hydrogenated amorphous SiCN with 21 atomic percent hydrogen (simulated as Si₄₆N₃₂C₂₆H₂₈), reaction Si-H + H2 → Si-H + H2 of one molecule with one Si-H bond, at one 1.49 Å bond picked for a low transition state, with the attacked Si bonded to 1 H, 1 N and 2 C, and the leaving H to 1 Si, at the transition state
functional: r2SCAN+rVV10
remark: the glass is a bond-switching model; other bonds change too
imag. freq. (rest of host fixed): 619 cm^-1
distance of the departing hydrogen atom from the attacked silicon atom: 2.12 angstrom
separation between the Si under attack and the incoming molecule's attacking H: 1.86 angstrom
H(attacking)–H(transferred) distance: 0.84 angstrom
H–H distance between the leaving and transferred atoms: 1.36 angstrom